Task: estimate the GGA-PBE result for BeZnO2(11-20) surface [#156] (4.5 Å thick layer).
Answer: VBM depth below vacuum 6.20 eV